Computed values

According to r2SCAN meta-GGA, a free-standing 1.02 nm thick (100) film of Al3Sc [Pm-3m] (5 atomic layers, both faces Al-terminated, 300 K, current along [010]) (remark: not checked against measurements) has a Sharvin conductance per unit width with EF shifted by -0.2 eV of 6.38 G₀/nm, a Sharvin conductance per unit width with EF shifted by -0.1 eV of 5.95 G₀/nm, a Sharvin conductance per unit width with EF shifted by +0.1 eV of 8.10 G₀/nm and a Sharvin conductance per unit width with EF shifted by +0.2 eV of 8.74 G₀/nm.